orthorhombic Hg₃SeTe₂ (C222) by hybrid DFT (HSE06) (remark: doubtful: it includes the strain energy of another functional's geometry) -> energy relative to the ordered I-4m2 structure -0.603 meV atom⁻¹